r2SCAN+rVV10 gives C14H12CuN6O2S2 (P-1, no. 2) a mean Cu Bader volume of 10.0 Å3, a mean C Bader volume of 9.8 Å3, a mean O Bader volume of 16.8 Å3, a mean N Bader volume of 16.7 Å3, a mean H Bader volume of 5.0 Å3 and a mean S Bader volume of 28.9 Å3. HSE06 hybrid DFT predicts that ErBiGeO5 (Pbca) (remark: 4f levels left out) has a computed smallest direct band-gap energy Eg,dir of 4.87 eV. r2SCAN+rVV10 predicts that Pa1 Pm2 Rb2 Se6 (C2/m, no. 12) has a V/N of 34.2 A^3/atom. r2SCAN meta-GGA predicts that Cu1 F7 Tc1 (C2/c, no. 15) has a V/N of 15.2 A^3/atom. r2SCAN meta-GGA predicts that LaUBe26 (F432) has a real relative permittivity (n² − k²) at 633 nm of 2.6 and a dielectric loss factor ε″ at 633 nm wavelength of 16. r2SCAN meta-GGA predicts that Ag1 Ca1 Ge2 (Pnma, no. 62) has a dNN(Ge–Ge) of 2.47 angstrom, a shortest Ag–Ge bond length of 2.65 angstrom and a shortest Ca–Ge bond length of 3.10 angstrom. HSE06 hybrid DFT predicts that Cd1 Mg1 O4 Sn1 (Imma, no. 74) has a computed smallest direct band-gap energy Eg,dir of 3.26 eV, a computed SOC-corrected band gap of 3.23 eV and a computed min. direct gap (incl. SOC) of 3.26 eV. r2SCAN+rVV10 predicts that FrCmTe4 (P4/nbm) has an enthalpy of formation of -1.07 eV per atom. r2SCAN+rVV10 predicts that At1 Br1 K2 (R-3m, no. 166) has a valence-band hole effective mass within the ab plane of 1.6 m0 and a c-axis hole effective mass of 34 m0. r2SCAN meta-GGA gives As2 Lu1 Na1 O7 (C2, no. 5) a main component Vzz of the EFG tensor at Na of 1.62 ×10²¹ V/m², an EFG asymmetry (Na) of 0.44, an abs(CQ) for Na of 4.07 MHz, a highest-frequency Na NQR line of 2.10 MHz, a main component Vzz of the EFG tensor at Lu of 5.07 ×10²¹ V/m² and an EFG asymmetry (Lu) of 0.28. r2SCAN meta-GGA gives Ca1 Fe1 H8 Zn2 (P-3, no. 147) an electron effective mass mn* (density of states) of 2.3 m0, a conduction band effective density of states Nc at 300 K of 8.6e+19 cm⁻³, an energy difference between the first and second conduction bands of 0.60 eV, an effective mass of holes of 7.3 m0, a hole density-of-states effective mass of 24 m0 and an effective density of states in the valence band at 300 K of 2.9e+21 cm⁻³. r2SCAN+U+rVV10 shifted to the HSE06 gap gives Br6 Cs2 Mn1 Pb1 (P-3m1, no. 164) a zero-frequency electronic refractive index of 1.89, an ε∞ of 3.58, a refractive index at a wavelength of 589 nm of 1.95, a birefringence Δn at long wavelengths of 0.056, a refractive-index anisotropy at 589 nm of 0.062 and an Abbe number Vd of 23.